Computed values

At the r2SCAN with semicore states level, an In atom (bonded to 5 O at 2.05 to 2.64 Å) in InGaZnO₄ in a low-density amorphous state at 5.24 g/cm³ (melt-quench model no. 4, without defects) (remark: such values missed their lab check, which had only other elements; a learned potential made the glass; the sign means little, as η is near 1) shows a quadrupole coupling constant C_Q of ¹¹⁵In of -235 MHz.